Simulation summary

Q: What does r²SCAN+U give for NiMnSn2O6 (nickel manganese tin oxide) (R-3, No. 148)?
A: The theoretical smallest direct band-gap energy Eg,dir is 1.61 eV and the theoretical E_gap with SO coupling is 1.61 eV.

Q: What does r²SCAN+rVV10 give for Be8 Hg30 Se40 Sn1 Tc1 (P1, No. 1)?
A: The average volume per atom is 26.0 Å³ per atom.

Q: What does r²SCAN give for the iridium monoboride (21-30) surface (P-6m2, No. 187)?
A: The surface energy per unit area is 2.17 J/m^2.

Task: estimate the r²SCAN result for CaZrSb2 (calcium zirconium antimonide) (R-3m, No. 166).
Answer: density ρ 5.50 g/cm³, formation energy ΔEcp relative to the most competing phases -38 meV atom⁻¹, cohesive energy of the solid 4.21 eV/atom and DOS at the Fermi level 0.20 per eV per atom

Q: What does r²SCAN give for S3 Se1 W2 (Cmce, No. 64)?
A: The shear modulus is 30 GPa and the modulus of elasticity in tension is 73 GPa.

Task: estimate the r²SCAN+rVV10 result for Cs2 Mo6 Se3 Te3 (P-6, No. 174).
Answer: K0 33 GPa

Q: What does r²SCAN+U give for Ti2VO5 (titanium vanadium oxide) (C2/c, No. 15)?
A: The shear modulus is 86 GPa and the modulus of elasticity in tension is 223 GPa.

Q: What does r²SCAN give for Co2RuAl2Te (cobalt ruthenium aluminum telluride) (P4/nmm, No. 129)?
A: The average volume per atom is 16.6 Å³ per atom.

Q: What does vdW-DF-cx give for B1 P4 Rb1 Si3 (P2_1/m, No. 11)?
A: The average volume per atom is 22.2 Å³ per atom.

Q: What does r²SCAN+rVV10 give for H1 I1 Rb2 (R-3m, No. 166)?
A: The magnetic moment is 0.00 μB per atom.

Q: What does r²SCAN give for the Ba-La-Pd compound BaLaPd2 (P4/mmm, No. 123)?
A: The average volume per atom is 26.9 Å³ per atom.

Task: estimate the r²SCAN result for Mg2TiSnO6 (magnesium titanium tin oxide) (R3, No. 146).
Answer: average volume per atom 10.8 Å³ per atom

Task: estimate the HSE result for V3(BO3)2 (P-31c).
Answer: theoretical smallest direct band-gap energy Eg,dir 3.59 eV, density ρ 4.22 g/cm³ and formation energy ΔEcp relative to the most competing phases 35 meV atom⁻¹

Task: estimate the r²SCAN result for Ga3Al5N8 (gallium aluminum nitride) (I-43m, No. 217).
Answer: magnetic moment 0.00 μB per atom

Q: What does r²SCAN+rVV10 give for chalcopyrite lithium indium sulfide?
A: The K0 is 43 GPa.

Q: What does r²SCAN give for Fe1 H12 Si14 (P3, No. 143)?
A: The density ρ is 1.90 g/cm³, the formation energy ΔEcp relative to the most competing phases is 149 meV atom⁻¹ and the cohesive energy of the solid is 3.52 eV/atom.

Q: What does r²SCAN give for As4 Nb1 O20 Ta3 (P2_1, No. 4)?
A: The formation energy per atom is -2.20 eV/atom.

Task: estimate the r²SCAN result for Li2Pt2B (lithium platinum boride) (P4/mbm, No. 127) (face: (0 0 1)).
Answer: {001} Wulff area fraction 34 %

Q: What does r²SCAN give for calcium pyroarsenate (P2_1/c, No. 14)?
A: The density ρ is 3.82 g/cm³ and the cohesive energy of the solid is 4.94 eV/atom.

Task: estimate the r²SCAN result for the Ni-Pd compound Ni3Pd (P4/nmm, No. 129).
Answer: density ρ 10.00 g/cm³, formation energy ΔEcp relative to the most competing phases 46 meV atom⁻¹, cohesive energy of the solid 4.48 eV/atom and DOS at the Fermi level 1.20 per eV per atom

Q: What does r²SCAN give for K2Ta5N8 (potassium tantalum nitride) (P2/m, No. 10)?
A: The average volume per atom is 12.6 Å³ per atom.

Task: estimate the r²SCAN result for O4 Sb1 Tl1 (P2_1/c, No. 14).
Answer: hydrogenic acceptor ionization energy EA 167.65 meV, acceptor Bohr radius 2.7 Å, hydrogenic donor binding energy 15.52 meV, aB* of a hydrogen-like donor 27.4 Å and static relative permittivity εr screening a point charge 16.8

Task: estimate the r²SCAN result for Ba4 H24 K5 Li3 Mg4 (R3m, No. 160).
Answer: K0 28 GPa

Task: estimate the GGA-PBEsol result for Hf12N13 (hafnium nitride) (R-3, No. 148).
Answer: shear modulus 173 GPa and modulus of elasticity in tension 426 GPa